monoclinic Ag2In2SO3 (Pm) by DFT-PBEsol -> lattice constant a 5.822 Å, lattice constant b 3.413 Å, lattice constant c 6.675 Å